DFT results

In the lab, unstrained GeNb3 (A15, Pm-3n) shows a band gap of 0 eV (a metal, no gap). According to HSE06 hybrid DFT, A15 GeNb₃ (Pm3̄n) (uniaxial [001] strain of +3%, laterally clamped) has a calculated electronic band gap of 0.00 eV.

At the MVS level, isoferroplatinum (FePt₃) (-1.6% (001) biaxial strain) (remark: not the ground state) shows a calculated electronic band gap of 0.00 eV.

According to HSE06 hybrid DFT, In2S2Se (I41md) has a calculated lowest direct bandgap of 2.696 eV.

According to BEEF-vdW, YSc2InN (P4/mmm) has a volume of 19.5 Å³ per atom.

At the DFT (PBEsol) level, cubic SiSr₂ (Fm3̄m) shows an average lattice thermal conductivity at room temperature of 5.576 W/(m·K) and a mean κ_lat of the monoisotopic crystal at room temperature of 5.611 W/(m·K).

According to r2SCAN meta-GGA, intermetallic ZnZr (P4/nmm) has a D_calc of 7.001 g cm⁻³, an average distance from each atom to its closest neighbor of 2.798 Å, a cell parameter a of 3.065 Å, a c lattice constant of 7.906 Å and a mean bond length between the Zn site and its 12 nearest neighbours of 2.887 Å.

At the HLE17 level, BeMg₂Zn₂Te₅ (beryllium magnesium zinc telluride) (R3m) (+2.4% axial strain in the [11̄00] direction) shows a calculated lowest direct bandgap of 2.282 eV.

According to HSE06 hybrid DFT, TaV2W3 (Amm2) (remark: without LO-TO splitting) has a maximum zone-center phonon frequency (no LO-TO splitting) of 274 cm-1.